Calculated properties

1. BaGa4 [I4/mmm]: DFT (r2SCAN) resistivity from phonons at 300 K (in the basal plane) 18.35 μΩ cm, resistivity from phonons at 300 K (along c) 38.80 μΩ cm, electron-phonon coupling constant λ 0.416, electrons' mean free path at 300 K 9.749 nm